HfSiO₄ (I4₁/amd, tetragonal) by r²SCAN -> largest ωLO among the polar modes 1110 cm-1
NiSi₃P₄ (I-42m, tetragonal) by r²SCAN -> largest ωLO among the polar modes 519 cm-1
Na2UTeO7 (Ama2) by r²SCAN -> largest ωLO among the polar modes 852 cm-1
β-VO(PO4) (Pnma) by r²SCAN -> largest ωLO among the polar modes 1199 cm-1
Ca₈PtN₄ (F-43m, cubic) by r²SCAN -> largest ωLO among the polar modes 448 cm-1
Ag2CdSiS4 (I-42m) by r²SCAN -> largest ωLO among the polar modes 532 cm-1
ErMoO₄Br (P-1, triclinic) by r²SCAN -> largest ωLO among the polar modes 982 cm-1
Ba₃SnTeS₄ (Cmcm, orthorhombic) by r2SCAN and r2SCAN+rVV10 -> largest ωLO among the polar modes 412 cm-1
A-type Nd₂O₃ by r²SCAN -> largest ωLO among the polar modes 590 cm-1
CrTaO₄ (I4₁md, tetragonal) by r2SCAN+U and HSE06 -> largest ωLO among the polar modes 817 cm-1
Ba3SrRu2O9 (C2/c) by r2SCAN and HSE06 -> largest ωLO among the polar modes 765 cm-1
2H-MoS2 (P63/mmc) by r2SCAN and r2SCAN+rVV10 -> largest ωLO among the polar modes 471 cm-1